DFT results

* Si dangling bond with mixed back-bonding (two C, one N) near nitrided-SiO2-covered 4H-SiC(11-20), 0.6 Å into the 4H-SiC from interface 1, total charge 0, reaction: Si• + H2 → Si-H + H: r2SCAN + harmonic transition-state theory (remark: one path at one site in one model; a doubtful saddle; no saddle lies above both ends; only H's modes are counted; no tunnelling; the same calculation in HSE06 missed its lab check) kinetic isotope effect on the forward rate, hydrogen over deuterium (at 125 °C) 2.8, kinetic isotope effect on the forward rate, hydrogen over deuterium (at 400 °C) 1.9
* Si dangling bond back-bonded to two Si and one O near the interface of the HfO2/SiO2/Si(001) stack, 0.6 Å into the Si from interface 1, the upper (001) face of Si against SiO2, total charge 0, reaction: Si-H + H2O → Si-OH + H2: r2SCAN + harmonic transition-state theory (remark: one path at one site in one model; only H's modes are counted, with one too many at the saddle; no tunnelling; not checked against measurements) kinetic isotope effect on the forward rate, hydrogen over deuterium (at 125 °C) 1.0, kinetic isotope effect on the forward rate, hydrogen over deuterium (at 400 °C) 1.0
* an N dangling bond (backed by two Si) near the interface of nitrided SiO2 on Si(001), 1.9 Å into the amorphous SiO2 from interface 2, total charge 0, reaction: N-H → bare N + H on a nearby anion: r2SCAN + harmonic transition-state theory (remark: one path at one site in one model; only H's modes are counted; no tunnelling; not checked against measurements) kinetic isotope effect on the forward rate, hydrogen over deuterium (at 125 °C) 3.5, kinetic isotope effect on the forward rate, hydrogen over deuterium (at 400 °C) 2.3, kinetic isotope effect on the reverse rate, hydrogen over deuterium (at 125 °C) 3.3, kinetic isotope effect on the reverse rate, hydrogen over deuterium (at 400 °C) 2.2
* O vacancy near the amorphous SiO2/amorphous InGaZnO4 interface (model 2), 1.8 Å into the amorphous SiO2 from interface 1, total charge 0, reaction: Si-Si + HF → Si-F + H-Si: r2SCAN + harmonic transition-state theory (remark: one path at one site in one model; may include a change elsewhere in the stack; the reactants have a lower arrangement; only H's modes are counted, with one too many at the saddle; no tunnelling; not checked against measurements) kinetic isotope effect on the forward rate, hydrogen over deuterium (at 125 °C) 1.8, kinetic isotope effect on the forward rate, hydrogen over deuterium (at 400 °C) 1.3